Simulation summary

According to vdW-DF2, Se substituting for Te (site 3 of 3) in Mo2V2S5Te3 in Cm (1 in 6) has an electronic density of states near the Fermi level (within about 0.4 eV) of 0.573 states/eV per atom.
At the AM05 level, substitutional O on the N site (O_N) (next to 2 Ti and 4 Zr) in zirconium titanium nitride Zr3TiN4 in #12 (12.5% O doping) shows an electronic density of states near the Fermi level (within about 0.4 eV) of 0.361 states/eV per atom.
At the HSE level, intermetallic Mg2Eu in #194 shows an electronic density of states near the Fermi level (within about 0.4 eV) of 0.627 states/eV per atom, a spin polarization near the Fermi level of 5.63 % and a largest local spin magnetic moment μ_spin of 7.128 μB.
At the GGA-PBEsol level, VCo3Ni2 in C2/m (remark: doubtful) shows an electronic density of states near the Fermi level (within about 0.4 eV) of 1.266 states/eV per atom, a spin polarization near the Fermi level of -34.94 % and a largest local spin magnetic moment μ_spin of 1.078 μB.